First-principles data

DD-PBE0 on HSE06 geometries gives P on Al's site in wurtzite AlN (P63mc) (charge -3, spin 1/2, about C1 symmetry, nucleus: Al with 4 N at 1.85 to 1.90 Å, 4.67 Å from the atom with the most spin) (remark: this charge is never the stable one; the isotropic part lacks core polarization) an isotropic ²⁷Al hyperfine coupling a of 12.2 MHz and an axial ²⁷Al hyperfine coupling b (A∥ = a + 2b) of 1.15 MHz.

HSE06 gives a Mg-for-Al substitution (MgAl) in α-aluminum(III) oxide (charge 0, spin 1/2, about C1 symmetry, nucleus: Al with 6 O at 1.83 to 1.98 Å, 1.87 Å from the atom with the most spin) (remark: the isotropic part lacks core polarization) an isotropic ²⁷Al hyperfine coupling a of -24.4 MHz and an axial ²⁷Al hyperfine coupling b (A∥ = a + 2b) of 0.94 MHz.